| formula | space group | functional | enthalpy of formation [eV per atom] |
|---|---|---|---|
| NbPS6 | I41/acd | r2SCAN+rVV10 | -0.6 |
| MgAuAl | Pnma | r²SCAN | -0.5 |
| Sc3RhIr2Sn3 | P-62m | r²SCAN | -0.9 |
| Ba7Al4Ge9 | Fmm2 | r²SCAN | -0.6 |
| VFeB4 | P6/mmm | r²SCAN | -0.4 |
| Zr6GeP2 | P-62m | r²SCAN | -1.0 |
| Zn4(C2O4)(PO4)2·2H2O | P21/c | r2SCAN+rVV10 | -1.7 |
| La2YSb3 | C2/m | r2SCAN+rVV10 | -1.5 |
| La6NiAl2 | P-62m | r²SCAN | -0.2 |
| K2GeTe5 | I4/mcm | r2SCAN+rVV10 | -0.6 |
| Hf2CoIrAs2 | Pm | r²SCAN | -0.9 |
| Y2NiGa3 | Cm | r²SCAN | -0.7 |
| VFe2Ir | P4/mmm | r²SCAN | -0.2 |
| Hf4ZrN4 | I4/m | r²SCAN | -1.7 |
| Y12Ni6Au | Im-3 | r²SCAN | -0.3 |
| YRh5Si2 | Immm | r²SCAN | -0.8 |
| CaYCo4P4 | P4/mmm | r²SCAN | -0.9 |
| Sc4SnSiN | Cmcm | r²SCAN | -1.1 |
| HfZrIn2 | Cmmm | r²SCAN | -0.3 |
| La8CoAl2 | C2/m | r²SCAN | -0.2 |
| TiNbSnC | P-3m1 | r²SCAN | -0.6 |
| Cs2CeSe2Cl2 | I4/mmm | r2SCAN+rVV10 | -2.1 |
| BaCaMoF7 | P21/c | r2SCAN+U | -3.6 |
| Na2NHSO3 | Pccn | r²SCAN | -1.4 |
| Na2CaZrO4 | P2/m | r²SCAN | -2.9 |
| La2AuSi | Amm2 | r²SCAN | -0.8 |
| KNpSn2Cl8 | P-1 | r2SCAN+rVV10 | -1.8 |
| TlV2O4(IO3)3 | Ima2 | r²SCAN | -1.1 |
| TlBaBr3 | Cmcm | r2SCAN+rVV10 | -1.8 |
| C6H10MnN8O | P-1 | r2SCAN+rVV10 | -0.1 |
| BaCaSb4 | Pm | r2SCAN+rVV10 | -0.8 |
| SnAs2O7 | P21/c | r²SCAN | -1.5 |